First-principles data

| Formula | Case | Theory | Remark | Ionization energy from the bulk VBM at the positive polar surface [eV] | Bulk-referenced IP on the negative side of the polarization [eV] |
|---|---|---|---|---|---|
| unsupported 6-cation-layer (001) slab cleaved from ferroelectric o-HfO2 (Pca21) | polar c axis, 1×2 supercell, 3 F⁻ adsorbed on the positive surface and as many O replaced by F on the negative surface per 52 Å² cell | HSE06 on r2SCAN+rVV10 geometries | this method missed its lab check; it may have no barrier to the lower form; only metastable; the k-mesh can miss a band edge | 8.53 | 9.11 |